## V_O centre in the near-interface region of the SiO2/4H-SiC(11-20) system, at a depth of 3.9 Å in amorphous SiO2 from interface 1, 2-fold coordinated by Si
r2SCAN results
remark: one site in one model; a metastable level in HSE06; not converged with the cell's size; the same calculation in HSE06 missed its lab check
ε(+2/+1) − E_VBM, 4H-SiC: 0.12 eV